Simulation summary

sulvanite-type Cu3TaSe4, neutral V_Ta defect, 32-atom cell by TPSS => net spin magnetization integrated over the cell 1 μ_B, largest local magnetic moment (spin contribution) 0.113 μ_B
BN [P-6m2], neutral V_N defect (site 2 of 2), 36-atom cell by rev-vdW-DF2 => net spin magnetization integrated over the cell 0.999 μ_B, largest local magnetic moment (spin contribution) 0.095 μ_B
CuFeTi2O6 [R3], Ta substituting for Ti (site 2 of 2), 1 in 8 by PBE => net spin magnetization integrated over the cell 19 μ_B, largest local magnetic moment (spin contribution) 3.790 μ_B
manganese oxide MnO [R-3m], neutral V_Mn defect, 28-atom cell by AM05 => net spin magnetization integrated over the cell 3 μ_B, largest local magnetic moment (spin contribution) 3.893 μ_B
magnesium zinc oxide MgZnO2 [P3m1], neutral V_Mg defect (site 3 of 3), 36-atom cell by PBEsol (remark: doubtful: the moment doesn't fit the electron count, so bands are partly filled on this k-mesh) => net spin magnetization integrated over the cell 1.805 μ_B, largest local magnetic moment (spin contribution) 0.291 μ_B
calcium beryllium arsenide CaBe2As2 [P-3m1], neutral V_As defect, 45-atom cell by r2SCAN (remark: doubtful: the moment doesn't fit the electron count, so bands are partly filled on this k-mesh) => net spin magnetization integrated over the cell 0.500 μ_B, largest local magnetic moment (spin contribution) 0.025 μ_B
potassium sodium iodide KNaI2 [R-3m], Te_I defect, 1 in 14 by PBEsol => net spin magnetization integrated over the cell 0.999 μ_B, largest local magnetic moment (spin contribution) 0.396 μ_B
C15 NbCo2 [Fd-3m], neutral Nb-on-Co antisite, 24-atom cell by PBE (remark: doubtful) => net spin magnetization integrated over the cell 0.018 μ_B
tantalum niobium oxide Ta3NbO10 [Cm], N_O defect (site 4 of 8), 10% N by PBE => net spin magnetization integrated over the cell 1 μ_B
trigonal LiNbO3, Ti_Nb defect, 1 in 8 by PBEsol => net spin magnetization integrated over the cell 1 μ_B, largest local magnetic moment (spin contribution) 0.137 μ_B
SrCaBr4 [R-3m], neutral Ca vacancy, 24-atom cell by PBEsol => net spin magnetization integrated over the cell 0.000 μ_B, largest local magnetic moment (spin contribution) 0.000 μ_B
CdPtF6 [R-3], neutral Pt vacancy, 32-atom cell by LDA => net spin magnetization integrated over the cell 3.986 μ_B, largest local magnetic moment (spin contribution) 0.301 μ_B
magnesium zinc oxide MgZn3O4 [Pm-3m], P_O defect (next to 2 Mg and 4 Zn), 1 in 16 by PBE+U (remark: doubtful: the moment doesn't fit the electron count, so bands are partly filled on this k-mesh) => net spin magnetization integrated over the cell 0.826 μ_B, largest local magnetic moment (spin contribution) 0.185 μ_B
hafnium zirconium oxide HfZrO4 [I41/a], neutral Li_i defect, 24-atom cell by LDA => net spin magnetization integrated over the cell 0.962 μ_B, largest local magnetic moment (spin contribution) 0.152 μ_B
zinc-blende GaP, Si_Ga defect, 25% Si by AM05 (remark: doubtful) => net spin magnetization integrated over the cell 0.140 μ_B, largest local magnetic moment (spin contribution) 0.035 μ_B
lithium cadmium manganese oxide Li2CdMn3O8 [R-3m], neutral Mn_i defect, 28-atom cell by r2SCAN => net spin magnetization integrated over the cell 25 μ_B, largest local magnetic moment (spin contribution) 4.129 μ_B